At the r2SCAN+D3(BJ) level, Ga₄Se₃S (space group P3m1, no. 156) shows a calculated minimum direct energy gap of 1.559 eV.
According to AM05, SnGe₃Te₄ (space group C2/m, no. 12) has a calculated minimum direct energy gap of 0.225 eV.
According to HSE06@PBE, Ga2AlP2As (space group P3m1) (+2% uniaxial strain along [1-100], other dimensions held) has a calculated minimum direct energy gap of 2.101 eV.
At the LDA level, SnGe2SeTe2 (space group P3m1) shows a calculated minimum direct energy gap of 0.297 eV.